First-principles data

## PrCoSi in P4/nmm
hybrid DFT (HSE06) results
remark: doubtful: the cells may be in different spin or electronic states, so their differences needn't come from the stated change
magnetic moment: 0.8 μB/atom

## CoPt₂ in Immm, up-up-down-down antiferromagnetic order
vdW-DF2 results
magnetic moment: 0.0 μB/atom

## Mn₂Zr₂CSi₂ in I4/mmm
HSEsol results
remark: doubtful: the run may have ended in a false, metastable or unconverged electronic or spin state
magnetic moment: 0.4 μB/atom

## MnV₂S₂Se₂ in C2/m, FM configuration
DFT-PBEsol results
magnetic moment: 0.4 μB/atom

## MnGeS₄ in C2/m
rVV10 results
magnetic moment: 0.5 μB/atom

## Pr₂ZnSi in P4/mmm
hybrid DFT (HSE06) results
magnetic moment: 1.1 μB/atom

## LiCu₂F₆ in P321
DFT-PBEsol results
magnetic moment: 0.1 μB/atom

## MnPd₃Ni₄ in I4/mmm
HISS results
magnetic moment: 1.1 μB/atom

## MoAgCl₆ in R3̄
BEEF-vdW results
magnetic moment: 0.1 μB/atom

## Cr₂NiSn₃ in Cmmm
DFT (r2SCAN) results
magnetic moment: 1.0 μB/atom

## Cu₄Co₈Sn₃Si in R3̄m
DFT-PBEsol results
magnetic moment: 0.0 μB/atom

## FeIn2S4 in I-4
hybrid DFT (HSE06) results
magnetic moment: 0.6 μB/atom

## MoVSeTe3 in P3m1
rVV10 results
magnetic moment: 0.1 μB/atom

## SnMoO4 in I41md
DFT (r2SCAN) results
magnetic moment: 0.3 μB/atom

## Rb₃CrH₆ in Fm3̄m
DFT-PBEsol results
magnetic moment: 0.3 μB/atom

## LuCo2In in Pmma
AM05 results
magnetic moment: 0.6 μB/atom